Computed values

the calcium iridium zinc germanide CaIrZnGe₂ [I4̄m2] was studied in DFT (r2SCAN), where its elastic modulus c11 equals 153 GPa, its elastic modulus c12 equals 58.5 GPa, its elastic modulus c13 equals 76.6 GPa, its elastic modulus c33 equals 159 GPa, its elastic modulus c44 equals 45.5 GPa and its elastic modulus c66 equals 21.7 GPa.
Within r2SCAN+U, the gallium titanium fluoride GaTiF₆ [P1̄] is found to have an elastic modulus c44 of 56.6 GPa, an elastic modulus c55 of 57.3 GPa, an elastic modulus c66 of 35.4 GPa, an elastic modulus c14 of -26.4 GPa, an elastic modulus c15 of 8.8 GPa and an elastic modulus c16 of 0.5 GPa.
the scandium titanium oxide Sc₄Ti₃O₁₂ [P1] was studied in DFT (r2SCAN), where its elastic modulus c45 equals -9.7 GPa, its elastic modulus c46 equals -7.0 GPa and its elastic modulus c56 equals -4.9 GPa.
Ti2VGa2 [P4/mbm] was studied in DFT (r2SCAN), where its elastic modulus c11 equals 245 GPa, its elastic modulus c12 equals 61.5 GPa, its elastic modulus c13 equals 88.1 GPa, its elastic modulus c33 equals 180 GPa, its elastic modulus c44 equals 122 GPa and its elastic modulus c66 equals 94.7 GPa.
copper tungsten selenide [P4̄2m] was studied in r2SCAN+rVV10, where its elastic modulus c11 equals 95.0 GPa, its elastic modulus c12 equals 14.5 GPa, its elastic modulus c13 equals 9.2 GPa, its elastic modulus c33 equals 29.0 GPa, its elastic modulus c44 equals 9.2 GPa and its elastic modulus c66 equals 19.8 GPa.
the lanthanum nickel silver phosphide La₂Ni₄AgP₃ [P4̄m2] was studied in DFT (r2SCAN), where its elastic modulus c11 equals 185 GPa, its elastic modulus c12 equals 100 GPa, its elastic modulus c13 equals 116 GPa, its elastic modulus c33 equals 198 GPa, its elastic modulus c44 equals 46.9 GPa and its elastic modulus c66 equals 41.0 GPa.
Within DFT (r2SCAN), intermetallic RhPt₂ [Immm] is found to have an elastic modulus c44 of 126 GPa, an elastic modulus c55 of 64.8 GPa and an elastic modulus c66 of 129 GPa.
LiO2 [P21/c] was studied in DFT (r2SCAN), where its elastic modulus c46 equals 7.4 GPa.
Within DFT (r2SCAN), TaNbNiP [P21/m] is found to have an elastic modulus c46 of -17.6 GPa.
Within DFT (r2SCAN), intermetallic ScZr₄Ru [C2/m] is found to have an elastic modulus c11 of 204 GPa, an elastic modulus c12 of 66.8 GPa, an elastic modulus c13 of 53.8 GPa, an elastic modulus c22 of 166 GPa, an elastic modulus c23 of 70.9 GPa and an elastic modulus c33 of 162 GPa.
intermetallic TiCo₂Rh [P4/mmm] was studied in DFT (r2SCAN), where its elastic modulus c11 equals 272 GPa, its elastic modulus c12 equals 229 GPa, its elastic modulus c13 equals 140 GPa, its elastic modulus c33 equals 239 GPa, its elastic modulus c44 equals 126 GPa and its elastic modulus c66 equals 128 GPa.
Within r2SCAN+rVV10, C12H10Cu2N4O8 [P21/c] is found to have an elastic modulus c46 of -3.3 GPa.
Within r2SCAN+U, MnHfSb₂O₈ [Cmmm] is found to have an elastic modulus c44 of 68.6 GPa, an elastic modulus c55 of 119 GPa and an elastic modulus c66 of 38.9 GPa.
Within DFT (r2SCAN), TmMoO₄Cl [C2/m] is found to have an elastic modulus c44 of 16.9 GPa, an elastic modulus c55 of 39.6 GPa, an elastic modulus c66 of 3.3 GPa, an elastic modulus c15 of 9.5 GPa, an elastic modulus c25 of -2.1 GPa and an elastic modulus c35 of -3.9 GPa.
Within DFT (r2SCAN), the thulium sulfide Tm₁₅S₂₂ [C2/m] is found to have an elastic modulus c44 of 32.0 GPa, an elastic modulus c55 of 30.0 GPa, an elastic modulus c66 of 34.9 GPa, an elastic modulus c15 of 1.1 GPa, an elastic modulus c25 of 1.0 GPa and an elastic modulus c35 of -1.4 GPa.
the lanthanum scandium oxide La₃Sc₅O₁₂ [Ia3̄d] was studied in DFT (r2SCAN), where its elastic modulus c11 equals 231 GPa, its elastic modulus c12 equals 86.6 GPa and its elastic modulus c44 equals 57.0 GPa.
C₈H₁₀ClNO₃ [P1̄] was studied in r2SCAN+rVV10, where its elastic modulus c45 equals 4.8 GPa, its elastic modulus c46 equals -3.4 GPa and its elastic modulus c56 equals -0.1 GPa.
Within DFT (r2SCAN), the zinc ruthenium oxide ZnRuO₄ [P2/c] is found to have an elastic modulus c44 of 74.1 GPa, an elastic modulus c55 of 80.0 GPa, an elastic modulus c66 of 41.4 GPa, an elastic modulus c15 of 12.0 GPa, an elastic modulus c25 of 2.3 GPa and an elastic modulus c35 of 0.0 GPa.
Within DFT (r2SCAN), palladium diphosphide [C2/c] is found to have an elastic modulus c11 of 144 GPa, an elastic modulus c12 of 71.9 GPa, an elastic modulus c13 of 105 GPa, an elastic modulus c22 of 321 GPa, an elastic modulus c23 of 87.0 GPa and an elastic modulus c33 of 221 GPa.
intermetallic PtCu₅ [Cmmm] was studied in DFT (r2SCAN), where its elastic modulus c44 equals 91.2 GPa, its elastic modulus c55 equals 91.7 GPa and its elastic modulus c66 equals 95.5 GPa.
Within DFT (r2SCAN), intermetallic WPt₂ [Cmcm] is found to have an elastic modulus c44 of 24.0 GPa, an elastic modulus c55 of 135 GPa and an elastic modulus c66 of 152 GPa.
the yttrium bismuth sulfide Y₅Bi₄S [I4/m] was studied in r2SCAN+rVV10, where its elastic modulus c16 equals 18.7 GPa.
the barium magnesium aluminum nitride BaMg₂Al₂N₄ [Cm] was studied in DFT (r2SCAN), where its elastic modulus c11 equals 235 GPa, its elastic modulus c12 equals 87.2 GPa, its elastic modulus c13 equals 73.7 GPa, its elastic modulus c22 equals 272 GPa, its elastic modulus c23 equals 89.1 GPa and its elastic modulus c33 equals 228 GPa.
intermetallic ScMoAl₂ [Immm] was studied in DFT (r2SCAN), where its elastic modulus c44 equals 80.2 GPa, its elastic modulus c55 equals 137 GPa and its elastic modulus c66 equals 91.2 GPa.